Simulation summary

[DFT (PBEsol)] Pt4SiGe3 (space group No. 6), (100) plane strained biaxially by -1%: average DOS within approximately ±0.2 eV of the Fermi level = 0.235 states/eV per atom, strain energy = 2.256 meV per atom, mean in-plane stress (negative in compression) = -2.260 GPa